Simulation summary

crystal; case; functional; remark; hafnium 4f7/2 core-electron binding energy shift (ΔCEBE) from the same level in the substrate [eV]
OH-terminated m-HfO2(-111) (terminal OH: 2.3 nm⁻², bridging OH: 2.3 nm⁻²); "surface Hf atom (bonded to 6 O, and to N of the adsorbate; 1.5 Å below the adsorbate-free surface's top heavy atom) beside intact adsorbed NEt3, surface coverage 0.76 nm⁻²"; HSE06 ΔSCF on r²SCAN+rVV10 geometries; "its lab check passed, but had no case like this; less sure for a transition metal in a compound"; 0.27